formula, system, theory, remark, ground-state Bader charge of Mo [e], atoms-in-molecules (AIM) charge on Mo with the core vacancy present and its charge counted [e], m_spin at the Mo site (ground state) [μB], μ_spin(Mo) with the core hole [μB], change in adsorbate Bader electron population from the ground state to the core-hole state (overestimates electron transfer)
Mo(110)-(2×1) with 0.5 ML of O in threefold hollow sites, "Mo atom (bonded to 6 F) of intact adsorbed MoF6, coverage 0.89 per nm²", r²SCAN on r²SCAN+rVV10 geometries, "partly dissociated, with a bond stretched by over 18%; at best metastable, as a reacted form is lower; a bond of the surface opens", 2.55, 2.26, 1.49, 2.35, 1.15